First-principles data

rSCAN gives alpha-calcium fluoride a mean electron effective mass of 0.55 electron masses.
MGGAC gives 1T-calcium iodide a mean electron effective mass of 0.80 electron masses.
rVV10 predicts that a 2D sheet of Y2CI2 (space group R-3m) (1L nanosheet) has a mean electron effective mass of 0.33 electron masses.
HISS predicts that CsRbK2Pt2Te4 (space group C2) (remark: doubtful) has a mean electron effective mass of 0.44 electron masses.
EV93 gives a 2D sheet of HgVO3 (space group P-1) (1L nanosheet) a mean electron effective mass of 1.67 electron masses.
r2SCAN+rVV10 predicts that CdSnZn2Te4 (space group I-4) has a mean electron effective mass of 0.22 electron masses.
DFT-r2SCAN gives double perovskite La2FeCoO6 (space group R-3) (remark: doubtful) a mean electron effective mass of 1.03 electron masses.
LMBJ gives LiCu2TaS4 (space group P-42m) a mean electron effective mass of 1.41 electron masses.
DFT-r2SCAN predicts that Rb2TeO2F4 (space group I4/m) has a mean electron effective mass of 0.88 electron masses.
r2SCAN+SOC predicts that BaSn2Te3 (space group Pmc21) has a mean electron effective mass of 0.24 electron masses.
DFT-PBEsol gives NaIn2I3 (space group Immm) a mean electron effective mass of 0.34 electron masses.
In the lab, ZnTe (cubic, F-43m) shows an electron mass of 0.122 m_e. rVV10 predicts that ZnTe (space group R-3m) has a mean electron effective mass of 0.11 electron masses.
DFT-PBEsol gives Al2PSb (space group Pmn21) a mean electron effective mass of 0.27 electron masses.
DFT-PBEsol predicts that AgAlS2O8 (space group C2/m) has a mean electron effective mass of 0.59 electron masses.
rVV10 predicts that SrPb2I6 (space group C2/m) has a mean electron effective mass of 0.34 electron masses.
DFT-HSE06 predicts that Cd3HgSe2S2 (space group Amm2) has a mean electron effective mass of 0.11 electron masses.
DFT-r2SCAN predicts that InGaAl2S6 (space group R3) has a mean electron effective mass of 0.20 electron masses.
DFT-r2SCAN predicts that KNaRu2O6 (space group C2/c) (remark: not the ground state; doubtful) has a mean electron effective mass of 4.40 electron masses.
DFT-r2SCAN predicts that Cs3CrF6 (space group Fm-3m) (remark: doubtful) has a mean electron effective mass of 1.89 electron masses.
rVV10 predicts that a 2D sheet of ordered MgBr0.5I1.5 (space group Pm) (thickness of 2 layers) has a mean electron effective mass of 0.30 electron masses.
HISS gives a 2D sheet of YPSe4 (space group P-1) (thickness of 2 layers) (remark: doubtful: the result may have an error that comes from the set-up or the analysis) a mean electron effective mass of 1.22 electron masses.
r2SCAN+D3(BJ) predicts that a 2D sheet of Ca2HgBr6 (space group C2/m) (thickness of 4 layers) has a mean electron effective mass of 0.49 electron masses.
DFT-PBEsol gives Cu3AgHg2Si2S8 (space group P1) a mean electron effective mass of 0.14 electron masses.
rVV10 gives YBiO2I2 (space group P4mm) a mean electron effective mass of 0.23 electron masses.